DFT results

- rhombohedral CeCsS2 (R-3m), (11-20) slab, d_slab = 4.2 Å: rMS-RPBEl largest atomic spin magnetic moment 0.930 μ_B